DFT results

1. ordered In0.75Al0.25As in P-43m, #215, Pt_{Al}, an ordered alloy, in the growth that favours it most, with chemical potentials relative to the elements of -1.24 eV for Pt and -0.94 eV for Al: r²SCAN+rVV10 with HSE06 band edges (remark: not checked against measurements) formation energy with Fermi level at valence band top (charge +2) 2.26 eV, formation energy with Fermi level at valence band top (charge -1) 3.69 eV, formation energy with Fermi level at valence band top (charge -2) 4.83 eV, formation energy with Fermi level at valence band top (charge -3) 6.42 eV
2. Dy2O3 in Ia-3, interstitial Ni, in the growth that favours it most, with chemical potentials relative to the elements of 0 eV for Ni: r²SCAN with HSE06 band edges (remark: a lower state may be missing; an unsure finite-size correction; the guest's 4f shell is frozen; not checked against measurements) formation energy with Fermi level at valence band top (charge +4) -4.15 eV
3. indium gallium zinc oxide in R3m, #160, Fe_{Ga}, with the pure elements as reservoirs: HSE (remark: a hybrid suits this metal reservoir poorly; not checked against measurements) formation energy with Fermi level at valence band top (charge +1) -0.13 eV
4. stibnite Sb2S3 in Pnma, Mo on Sb's site, on the 4c site with 5 S neighbours at a mean 2.70 Å, in the growth that favours it most, with chemical potentials relative to the elements of -1.92 eV for Mo and 0 eV for Sb: r²SCAN+rVV10 with HSE06 band edges (remark: not checked against measurements) formation energy with Fermi level at valence band top (charge +3) -0.17 eV, formation energy with Fermi level at valence band top (charge +2) 0.33 eV, formation energy with Fermi level at valence band top (charge +1) 1.05 eV, formation energy with Fermi level at valence band top (charge 0) 1.79 eV, formation energy with Fermi level at valence band top (charge -1) 3.32 eV, formation energy with Fermi level at valence band top (charge -2) 4.71 eV